We ran PBE on Al3ScC3 [P63/mmc] and found that its total magnetic moment per atom is 0.00 μ_B/atom.